| formula | space group | functional | formation energy [eV/atom] |
|---|---|---|---|
| Pd₂AgBi | Fm-3m | PET-OMAD-S (machine-learned potential) | -0.19 |
| GeBiTe₂ | C2/m | DFT-PBEsol | -0.04 |
| MgZn2Se3 | P3m1 | DFT-PBEsol | -0.84 |
| Ga₄C | P-43m | DFT (LDA) | 0.52 |